Computed values

[the study of doping limits (r2SCAN, against HSE06's band edges)] ThHf2O6 (space group P-31m): p-type pinning energy relative to the VBM = 1.59 eV, n-type dopability limit below the conduction-band minimum (CBM) = 0.41 eV
[the study of doping limits (r2SCAN+rVV10, against HSE06's band edges)] barium zinc sulfide (BaZn3S4) (space group P3_121, trigonal): p-type pinning energy relative to the VBM = 0.13 eV, n-type dopability limit below the conduction-band minimum (CBM) = 0.38 eV
[the study of doping limits (r2SCAN+rVV10, against HSE06's band edges)] MoB2S4 (space group P-6, hexagonal): p-type pinning energy relative to the VBM = -1.00 eV, n-type dopability limit below the conduction-band minimum (CBM) = -0.61 eV, higher of the two doping limits, each measured into the gap from its band edge = -0.61 eV
[the study of doping limits (r2SCAN, against HSE06's band edges)] tin silicide (SnSi9) (space group P2_1, monoclinic): p-type pinning energy relative to the VBM = -1.43 eV, n-type dopability limit below the conduction-band minimum (CBM) = -0.99 eV
[the study of doping limits (r2SCAN, against HSE06's band edges)] lead hafnium oxide (Pb2HfO6) (space group P4_2/mnm, tetragonal): p-type pinning energy relative to the VBM = 0.79 eV, n-type dopability limit below the conduction-band minimum (CBM) = -1.18 eV
[the study of doping limits (r2SCAN, against HSE06's band edges)] rock-salt ZnO (space group Fm-3m): p-type pinning energy relative to the VBM = 0.71 eV, n-type dopability limit below the conduction-band minimum (CBM) = -0.46 eV
[the study of doping limits (r2SCAN, against HSE06's band edges)] calcium gallium tin nitride (CaGaSnN3) (space group Cc, monoclinic): p-type pinning energy relative to the VBM = 1.38 eV, n-type dopability limit below the conduction-band minimum (CBM) = 0.40 eV, lower of the n-type and p-type doping limits = 0.40 eV
[the study of doping limits (r2SCAN+rVV10, against HSE06's band edges)] cesium sodium arsenide (CsNa2As) (space group Pmmn, orthorhombic): p-type pinning energy relative to the VBM = -0.15 eV, n-type dopability limit below the conduction-band minimum (CBM) = -0.67 eV
[the study of doping limits (r2SCAN, against HSE06's band edges)] Mg2PtO4 (space group P1): p-type pinning energy relative to the VBM = 0.74 eV
[the study of doping limits (r2SCAN, against HSE06's band edges)] magnesium cadmium oxide (Mg15CdO16) (space group Im-3m, cubic): p-type pinning energy relative to the VBM = 0.24 eV
[the study of doping limits (r2SCAN+rVV10, against HSE06's band edges)] cesium aluminum telluride (CsAlTe2) (space group C2/c, monoclinic): p-type pinning energy relative to the VBM = -0.47 eV, n-type dopability limit below the conduction-band minimum (CBM) = 0.17 eV
[the study of doping limits (r2SCAN, against HSE06's band edges)] yttrium platinum oxide (Y2Pt2O7) (space group Fd-3m, cubic): p-type pinning energy relative to the VBM = -0.83 eV, n-type dopability limit below the conduction-band minimum (CBM) = 0.13 eV